Calculated properties

Formula & Symmetry & Theory & Result \\
\hline
orthorhombic Sr$_{3}$In$_{2}$Sn$_{2}$ & Immm & r2SCAN+SOC & average DOS within approximately ±0.4 eV of the Fermi level 0.308 states/eV per atom \\
cubic RuIr$_{3}$ & Pm$\bar{3}$m & LDA & computed E$_{gap}$ 0.00 eV \\